DFT results

Co5Al3 [Cmmm]; DFT (PBEsol); volumetric mass density 7.04 g/cm3; energy above the convex hull of competing phases 71 meV atom⁻¹; density of states at the Fermi level 1.21 per eV per atom
Al3Pd3ZrY2 [Amm2]; r²SCAN+rVV10; volumetric mass density 6.51 g/cm3; energy above the convex hull of competing phases 26 meV atom⁻¹; cohesion energy 5.20 eV per atom; density of states at the Fermi level 0.62 per eV per atom
MAX-phase InZr2N; DFT (r2SCAN); volumetric mass density 7.40 g/cm3; energy above the convex hull of competing phases -18 meV atom⁻¹; cohesion energy 5.87 eV per atom; density of states at the Fermi level 0.40 per eV per atom; vs lab value: density 7.53 g/cm³ (theoretical density from lattice parameters)
FeAl4 [Im-3m]; DFT (r2SCAN); volumetric mass density 3.13 g/cm3; energy above the convex hull of competing phases 180 meV atom⁻¹; cohesion energy 3.81 eV per atom; density of states at the Fermi level 0.27 per eV per atom
Sn3Na4S8 [C2/c]; r²SCAN+rVV10; volumetric mass density 3.26 g/cm3; energy above the convex hull of competing phases 42 meV atom⁻¹; cohesion energy 3.54 eV per atom; vs lab value: density 3.23 g/cm³ (monoclinic)
Au2PdTe6 [P-31m]; r²SCAN+rVV10; volumetric mass density 9.22 g/cm3; energy above the convex hull of competing phases 7 meV atom⁻¹; cohesion energy 3.17 eV per atom; density of states at the Fermi level 0.51 per eV per atom
WPd2 [Immm]; DFT (r2SCAN); volumetric mass density 14.81 g/cm3; energy above the convex hull of competing phases 44 meV atom⁻¹; cohesion energy 5.43 eV per atom; density of states at the Fermi level 0.55 per eV per atom
ZrTe8Se7O32 [P1], spin-paired calculation; r²SCANh; volumetric mass density 4.68 g/cm3
Sn2InGe4Te8 [P-1]; r²SCAN+rVV10; volumetric mass density 5.85 g/cm3; energy above the convex hull of competing phases 111 meV atom⁻¹; cohesion energy 3.14 eV per atom; density of states at the Fermi level 0.31 per eV per atom
Mg4Hf12ON15 [I4/mmm], no spin; DFT (r2SCAN); volumetric mass density 11.33 g/cm3; cohesion energy 6.81 eV per atom; density of states at the Fermi level 0.162 per eV per atom
VLiF6 [C2/m]; DFT (r2SCAN); volumetric mass density 2.82 g/cm3; cohesion energy 4.48 eV per atom
pyrite IrO2; DFT (r2SCAN); volumetric mass density 12.78 g/cm3; energy above the convex hull of competing phases 82 meV atom⁻¹; cohesion energy 5.14 eV per atom; density of states at the Fermi level 0.48 per eV per atom; vs lab value: IrO2 (P42/mnm): density 11.7 g/cm³; IrO2 (tetragonal, P42/mnm): cohesive energy 4.6736 eV per atom (0 K)
KNdS2O8 [C2/m]; DFT (r2SCAN); volumetric mass density 3.82 g/cm3; energy above the convex hull of competing phases 8 meV atom⁻¹; vs lab value: KNdS2O8 (triclinic, P-1): density 3.78 g/cm³ (X-ray)
monazite-type SrSeO4; r²SCAN+rVV10; volumetric mass density 4.46 g/cm3; energy above the convex hull of competing phases -139 meV atom⁻¹; cohesion energy 4.56 eV per atom; vs lab value: density 4.25 g/cm³
Mo2Zn3O9 [P2_1/m]; DFT (r2SCAN); volumetric mass density 4.32 g/cm3; energy above the convex hull of competing phases 8 meV atom⁻¹; cohesion energy 4.87 eV per atom
TaZr3Si2 [Fmm2]; DFT (r2SCAN); volumetric mass density 7.70 g/cm3; energy above the convex hull of competing phases 45 meV atom⁻¹; cohesion energy 6.47 eV per atom; density of states at the Fermi level 0.41 per eV per atom